First-principles data

HSEsol gives KLaTe2 [R-3m] a net moment of 0.00 μB per atom.
r²SCAN gives Hf2BeP2 [P63/mmc] an energy of formation of -0.98 eV per atom.
r2SCAN+U gives Mn3(TeO3)4 [P-1] an energy of formation of -1.45 eV per atom.
r²SCAN gives FeCuAl2 [Fm-3m] (ISPIN = 1) a volume of 12.1 Å³ per atom.
r²SCAN gives Na2NiF4 [P21/c] an energy of formation of -2.67 eV per atom.
r²SCAN predicts that Th2Rh3Ge [P63/mmc] has a density of 12.49 g/cm³, a cohesive energy of 6.25 eV/atom and a states at Fermi level of 0.384 per eV per atom.
HSE gives PbHoF5 [C2/c] (remark: 4f moments left out) a net moment of 0.00 μB per atom.
r²SCAN predicts that EuBeSiO4 [P63] has a volume of 12.0 Å³ per atom.